Within DFT-HSE06, F7KMg2Rb2 (I4/mmm, No. 139) is found to have a calculated least direct gap of 9.15 eV.
Within DFT-HSE06, Ag2GeMgO4 (P2/m, No. 10) is found to have a calculated least direct gap of 2.19 eV.
Within DFT-HSE06, In3Se4Ta (I-43m, No. 217) is found to have a calculated least direct gap of 2.19 eV.
Within DFT-HSE06, alumotantite (AlO4Ta) is found to have a calculated least direct gap of 5.03 eV and a calculated band gap with spin-orbit coupling of 4.97 eV.
ScIn5GaAl5TeS17 (P1) was studied in DFT-HSE06, where its calculated least direct gap equals 2.99 eV, its calculated band gap with spin-orbit coupling equals 2.85 eV, its density equals 3.36 g/cm³ and its energy above competing phases equals 26 meV/atom.
Cd2O4Sn (Pbam, No. 55) was studied in DFT-HSE06, where its calculated least direct gap equals 2.09 eV.
Ca3(PO4)2 (R-3m) was studied in DFT-HSE06, where its calculated least direct gap equals 7.45 eV, its density equals 3.45 g/cm³ and its energy above competing phases equals 34 meV/atom. Experimentally, Ca3(PO4)2 (R-3m) has a density of 3.452 g/cm³ (γ (tuite structure), synthetic, X-ray density, powder X-ray diffraction).
Within HSE06+D3, KSb (P3221) is found to have a calculated least direct gap of 1.49 eV, a calculated band gap with spin-orbit coupling of 1.28 eV, a density of 3.65 g/cm³ and an energy above competing phases of 94 meV/atom. When KSb (P21/c) is measured, the band gap is 0.9 eV and the density is 3.52 g/cm³ (X-ray).
Within DFT-HSE06, Ca3B2P4 (C2/c) is found to have a calculated least direct gap of 1.24 eV.
ordered Hg0.5Cd0.5P2 (Pc, No. 7) was studied in DFT-HSE06, where its calculated least direct gap equals 1.01 eV and its calculated band gap with spin-orbit coupling equals 1.02 eV.
O12Sc6Se (R-3, No. 148) was studied in DFT-HSE06, where its calculated least direct gap equals 4.55 eV and its calculated band gap with spin-orbit coupling equals 4.55 eV.
Ca3Mg3O12Te2 (Ia-3d, No. 230) was studied in DFT-HSE06, where its calculated least direct gap equals 5.07 eV.